| Crystal | Symmetry | Theory | Result |
|---|---|---|---|
| AuVI₆ | C2/m | r2SCAN+U+rVV10 | DOS(EF) (with SOC) 0.46 per eV per atom |
| PbBi6S10 | R-3m | r2SCAN+rVV10 | conduction-band density-of-states effective mass 0.45 m₀; conduction band effective density of states Nc at room temperature 7.5e+18 cm^-3; energy difference between the first and second conduction bands 0.02 eV; effective mass (holes) 0.98 m₀; valence band DOS mass 0.85 m₀; effective density of states in the valence band at room temperature 2e+19 cm^-3 |